Computed values

Q: What does DFT (PBEsol) give for CuMoNi2 (P4/mmm)?
A: The density of states within about 0.4 eV of the Fermi energy is 0.807 states/eV per atom.

Task: estimate the DFT (PBEsol) result for Pt substituting for Rh (site 1 of 3) in Ru4Rh3Co5 (P3m1) (8.33% Pt).
Answer: density of states within about 0.4 eV of the Fermi energy 1.189 states/eV per atom, spin polarisation in the vicinity of the Fermi level -1.32 %, total spin magnetic moment of the cell 27.51 Bohr magnetons and max. atomic spin moment ms 1.749 Bohr magnetons

Task: estimate the r2SCAN+SOC result for a neutral vacancy on the Si sublattice in GeRh2SiSr (I4mm) (25-site supercell, all Δμ = 0 relative to the elemental phases).
Answer: defect formation energy 3.17 eV

Q: What does MACE-MPA-0 (machine-learned potential) give for Lu4Te3S3O (C2)?
A: The formation energy per atom is -1.83 eV atom⁻¹.

Q: What does HSE12 give for a (100) slab of Mg3MnO4 (I4/mmm) (8.5 Å thick film) (remark: not the ground state; doubtful: this k-mesh is coarse for a metal)?
A: The IP is 3.77 eV.

Task: estimate the hybrid DFT (HSE06) result for a (010) slab of PbS (lead sulfide) (P2_1/m) (6.0 Å thick film).
Answer: IP 5.63 eV
In experiments on PbS (Fm-3m), the ionisation energy is 5 eV (photoemission threshold).

Task: estimate the PET-OMAD-S (machine-learned potential) result for Sb substituting for Nb in a sheet of NbOBr2 (1 in 8).
Answer: substitutional energy 3.65 eV

Q: What does HSEsol give for MgIr4 (I4/m)?
A: The density of states within about 0.2 eV of the Fermi energy is 0.376 states/eV per atom.

Q: What does DFT (PBEsol) give for a neutral vacancy on the Co sublattice (site 2 of 2) in Co6IrNi (P-6m2) (24-site supercell, all Δμ = 0 relative to the elemental phases)?
A: The defect formation energy is 2.11 eV.

Q: What does hybrid DFT (HSE06) give for the (100) surface of LuVO3 (Pnma) (5.5 Å film)?
A: The computed band gap is 2.38 eV.

Q: What does hybrid DFT (HSE06) give for the (11-20) surface of Be2HgZnTe4 (P3m1) (6.3 Å film)?
A: The computed band gap is 2.42 eV.

Q: What does rev-vdW-DF2 give for a (100) slab of CsPdRbSe2 (Imm2) (7.6 Å thick film)?
A: The EA is 2.40 eV.

Q: What does PET-OMAD-S (machine-learned potential) give for NY5 (R-3m)?
A: The isotropic shear modulus μ (Hill approximation) is 29.03 GPa, the aggregate Young's modulus Y (VRH) is 72.81 GPa, the second-order elastic constant C11 is 107.2 GPa, the second-order elastic constant C12 is 31.74 GPa, the second-order elastic constant C13 is 18.01 GPa and the second-order elastic constant C33 is 96.36 GPa.

Task: estimate the SG4 result for a S dopant on a C site in alpha-tantalum hemicarbide (P-3m1) (1 of 9 replaced).
Answer: density of states within about 0.4 eV of the Fermi energy 0.332 states/eV per atom

Q: What does TM give for a neutral native Zr interstitial in N4NbZr4 (I4/m) (36-atom supercell)?
A: The density of states within about 0.4 eV of the Fermi energy is 0.372 states/eV per atom.

Q: What does hybrid DFT (HSE06) give for a P dopant on a S site (site 1 of 5) in Ba3Cs2Cu2S10Sb2 (P-1) (1 of 20 replaced)?
A: The length of lattice vector a is 7.523 Å, the unit-cell edge length b is 9.023 Å, the unit cell dimension c is 9.469 Å, the mean distance between the dopant and its 3 nearest neighbours is 2.366 Å and the relative change in volume per atom is 0.852 %.

Task: estimate the SOGGA result for a (10-10) slab of PdPt2Zn3Zr3 (P-62m) (18.6 Å thick film) (remark: doubtful: it includes the strain energy of another functional's geometry).
Answer: surface energy per unit area 2.25 J m-2

Task: estimate the DFT (PBEsol) result for a Co dopant on a Cu site (site 5 of 5) in Cu5Pt (Cm) (1 of 30 replaced).
Answer: density of states within about 0.4 eV of the Fermi energy 0.473 states/eV per atom, spin polarisation in the vicinity of the Fermi level -16.61 %, total spin magnetic moment of the cell 1.883 Bohr magnetons and max. atomic spin moment ms 1.591 Bohr magnetons

Task: estimate the hybrid DFT (HSE06) result for a (001) slab of Cu4P2Y (P4_2/mnm) (3.7 Å thick film).
Answer: computed band gap 0.00 eV

Q: What does DFT-LDA give for As2BiSbSe2 (C2/m) (remark: doubtful: it includes the strain energy of another functional's geometry)?
A: The formation energy per atom is -0.09 eV atom⁻¹.

Task: estimate the r2SCAN+SOC result for the (010) surface of La6GeSe5 (C2/m) (19.3 Å film).
Answer: workfunction 2.31 eV

Q: What does hybrid DFT (HSE06) give for a film, in (001) orientation, of Al3Ga2Zr (ca. 12 Å thick, in the ordered crystal's own setting, outermost Al sites occupied by Zn)?
A: The computed band gap is 0.00 eV.

Q: What does SevenNet-0 (machine-learned potential) give for N substituting for B in Cr2NiB2 (P4/mbm) (1 in 16)?
A: The substitutional energy is 1.37 eV.

Task: estimate the rev-vdW-DF2 result for Mo2SSe7TiW (P1) (mid pair).
Answer: density of states within about 0.4 eV of the Fermi energy 0.359 states/eV per atom

Task: estimate the HSE12s result for a (010) slab of CuGa2Pd3 (Ibam) (13.1 Å thick film).
Answer: density of states within about 0.2 eV of the Fermi energy 0.237 states/eV per atom

Q: What does HSE12s give for a 2D sheet of CoCl3 (cobalt(III) chloride) (R-3) (3L)?
A: The IP is 8.49 eV.

Task: estimate the DFT-LDA result for a Se dopant on a S site (5-fold site) in Na3POS3 (sodium trithiophosphate) (Cmc2_1) (doped with 16.7% selenium).
Answer: computed width of the largest electronic gap close to EF 2.336 eV and computed ε(lowest unoccupied) − ε(highest occupied) 2.336 eV

Task: estimate the r2SCAN+SOC result for HfPtSi (P2_1/m) (remark: doubtful: it includes the strain energy of another functional's geometry).
Answer: formation energy per atom -1.14 eV atom⁻¹

Q: What does r2SCAN+rVV10 give for a Ru dopant on a Co site in CoGeTa (F-43m) (1 of 8 replaced)?
A: The substitutional energy is 1.28 eV.

Q: What does DFT (PBEsol) give for an Ag dopant on a Sc site (15-fold site) in Ge3Sc5 (P6_3/mcm) (1 of 20 replaced)?
A: The substitutional energy is 1.77 eV.

Q: What does hybrid DFT (HSE06) give for hexagonal gallium(III) sulfide (P6_1)?
A: The computed width of the largest electronic gap close to EF is 2.935 eV and the computed ε(lowest unoccupied) − ε(highest occupied) is 2.935 eV.
Measurements on Ga2S3 (Cc) find a band gap of 3.2 eV.

Q: What does PET-MAD-S 1.6 (machine-learned potential) give for a Sr dopant on a K site (site 2 of 3) in Au2K3P2Rb (Pm) (1 of 12 replaced)?
A: The substitutional energy is -0.45 eV.